First-principles data

| Crystal | Space group | Case | Method | Volume [Å³/atom] |
|---|---|---|---|---|
| AuAlTeSe | P4mm, No. 99 | under 8 GPa pressure | GGA-PBEsol | 20 |